Simulation summary

breakdown of CHCHCHCCHCH already adsorbed on ruthenium (10-11) into CHCHCCH* and C2H2*
functional: harmonic transition-state theory on r2SCAN+rVV10//rev-vdW-DF2
remark: the same calculation in rev-vdW-DF2 missed its lab check on barriers
log10(k_1/s⁻¹), forward step, T = 200 °C: 5.7
log10(k_1/s⁻¹), forward step, T = 300 °C: 7.1
log10(k_1/s⁻¹), forward step, T = 400 °C: 8.0
log10(k_rev/s⁻¹) at 300 °C, per site at unit coverages: 3.2

BCl3* → BCl2* + Cl* on Mo(321)
functional: harmonic transition-state theory on rev-vdW-DF2
remark: this method missed its lab check on barriers; a reactant or product has no intact minimum
log10(k_1/s⁻¹), forward step, T = 200 °C: 12.5
log10(k_1/s⁻¹), forward step, T = 300 °C: 12.5
log10(k_1/s⁻¹), forward step, T = 400 °C: 12.5
log10 of the reactive sticking coefficient at 300 °C: 0.0

dissociation of adsorbed SiN into adsorbed N and Si on Al-terminated RuAl(100)
functional: harmonic transition-state theory on r2SCAN+rVV10//rev-vdW-DF2
remark: the same calculation in rev-vdW-DF2 missed its lab check on barriers
log10(k_1/s⁻¹), forward step, T = 200 °C: -0.6
log10(k_1/s⁻¹), forward step, T = 300 °C: 1.8
log10(k_1/s⁻¹), forward step, T = 400 °C: 3.5
log10(k_rev/s⁻¹) at 300 °C, per site at unit coverages: 4.1

the reaction Zn(C2H5)(acac)* → Zn(acac)* + C2H5* on Rh(111), acac: acetylacetonate
functional: harmonic transition-state theory on r2SCAN+rVV10//rev-vdW-DF2
remark: the same calculation in rev-vdW-DF2 missed its lab check on barriers; the slab's lower magnetic state isn't used
log10(k_1/s⁻¹), forward step, T = 200 °C: 12.4
log10(k_1/s⁻¹), forward step, T = 300 °C: 12.4
log10(k_1/s⁻¹), forward step, T = 400 °C: 12.5
log10(k_rev/s⁻¹) at 300 °C, per site at unit coverages: 11.3
log10 of the reactive sticking coefficient at 300 °C: 0.0

the reaction Ir(CH2CHCHCH2)* → Ir(CH2CHCCH2)* + H* on Ir(211)
functional: harmonic transition-state theory on r2SCAN+rVV10//rev-vdW-DF2
remark: the same calculation in rev-vdW-DF2 missed its lab check on barriers
log10(k_1/s⁻¹), forward step, T = 200 °C: 6.2
log10(k_1/s⁻¹), forward step, T = 300 °C: 7.3
log10(k_1/s⁻¹), forward step, T = 400 °C: 8.1
log10(k_rev/s⁻¹) at 300 °C, per site at unit coverages: 6.9

CH3I(ads) → CH3(ads) + I(ads) on Si-terminated PtSi(011) (axes b < a < c)
functional: harmonic transition-state theory on r2SCAN+rVV10//rev-vdW-DF2
remark: the same calculation in rev-vdW-DF2 missed its lab check on barriers
log10(k_1/s⁻¹), forward step, T = 200 °C: 7.6
log10(k_1/s⁻¹), forward step, T = 300 °C: 8.4
log10(k_1/s⁻¹), forward step, T = 400 °C: 8.9
log10(k_rev/s⁻¹) at 300 °C, per site at unit coverages: -13.6
log10 of the reactive sticking coefficient at 300 °C: -1.1

surface reaction SiF3I_ads → SiF3_ads + I_ads on tetragonal MoSi2(110) terminated by both Mo and Si atoms
functional: harmonic transition-state theory on optB88-vdW//rev-vdW-DF2
remark: the same calculation in rev-vdW-DF2 missed its lab check on barriers; DFT didn't follow the whole path
log10(k_1/s⁻¹), forward step, T = 200 °C: 11.2
log10(k_1/s⁻¹), forward step, T = 300 °C: 11.4
log10(k_1/s⁻¹), forward step, T = 400 °C: 11.6
log10(k_rev/s⁻¹) at 300 °C, per site at unit coverages: -1.5
log10 of the reactive sticking coefficient at 300 °C: 0.0

reaction of adsorbed TiHF3 with adsorbed H to form adsorbed TiF3 and adsorbed H2 on the Al-terminated (110) facet of Al3Ti
functional: harmonic transition-state theory on RPBE//rev-vdW-DF2
remark: the saddle is only one stage's, and another may be higher; DFT didn't follow the whole path
200 °C forward rate constant per site at unit coverages, log10(k/s⁻¹): 5.9
300 °C forward rate constant per site at unit coverages, log10(k/s⁻¹): 7.3
400 °C forward rate constant per site at unit coverages, log10(k/s⁻¹): 8.2
log10(k_rev/s⁻¹) at 300 °C, per site at unit coverages: 7.6